| crystal | symmetry | system | theory | remark | p contribution to the site's PAW-sphere spin magnetisation [electrons] |
|---|---|---|---|---|---|
| alpha-quartz silicon dioxide | - | pair made of H at an interstitial site and a substitutional As impurity at the Si site, charge +1, spin 1/2, about C1 symmetry, nucleus: O with 1 Si at 1.66 Å and 1 As at 1.73 Å, 1.73 Å from the atom with the most spin | HSE06 hybrid DFT | this charge is never the stable one | 0.181 |
| alpha-aluminum oxide | - | pair made of an O vacancy and a substitutional N impurity at the O site, charge 0, spin 1/2, about C1 symmetry, nucleus: O with 4 Al at 1.86 to 1.99 Å, 1.94 Å from the atom with the most spin, mean of 2 alike | HSE06 hybrid DFT | - | 0.019 |
| monoclinic hafnia | - | pair made of an O vacancy and a substitutional Al impurity at the Hf site, charge 0, spin 1/2, on the O site with 3 Hf at a mean 2.08 Å, about C1 symmetry, nucleus: O with 3 Hf at 2.05 to 2.13 Å, 4.51 Å from the atom with the most spin | HSE06 hybrid DFT | - | 0.017 |
| baddeleyite (zirconium dioxide) | - | substitutional La impurity at the Zr site, charge +1, spin 1, about C1 symmetry, nucleus: O with 1 O at 2.11 Å and 4 Zr at 2.22 to 2.45 Å, 2.11 Å from the atom with the most spin | HSE06 hybrid DFT | a lower, rearranged state exists | 0.385 |
| HZO | Pc | substitutional Cu impurity at the Hf site, polar orthorhombic phase, Hf and Zr in alternate (001) planes, charge -2, spin 1/2, about C1 symmetry, nucleus: O with 1 Cu at 2.11 Å, 2 Zr at 2.13 to 2.23 Å and 1 Hf at 2.21 Å, 2.11 Å from the atom with the most spin | HSE06 hybrid DFT | - | 0.037 |
| wurtzite zinc(II) oxide | P6₃mc | substitutional Cu impurity at the Zn site, charge +1, spin 1, about C1 symmetry, nucleus: O with 1 Cu at 1.88 Å and 3 Zn at 2.00 to 2.05 Å, 1.88 Å from the atom with the most spin | HSE06 hybrid DFT | - | 0.181 |
| beta-gallium(III) oxide | C2/m | O vacancy, charge +1, spin 1/2, on the O site with 3 Ga at a mean 1.91 Å, about Cs symmetry, nucleus: O with 3 Ga at 1.84 to 1.95 Å, 1.84 Å from the atom with the most spin, mean of 2 alike | HSE06 hybrid DFT | this charge is never the stable one | 0.046 |
| IGZO | P2/m | substitutional Os impurity at the Ga site, Ga and Zn ordered in rows, charge +2, spin 1/2, about Cs symmetry, nucleus: O with 1 Os at 1.98 Å and 3 In at 2.25 to 2.28 Å, 1.98 Å from the atom with the most spin | HSE06 hybrid DFT | - | 0.038 |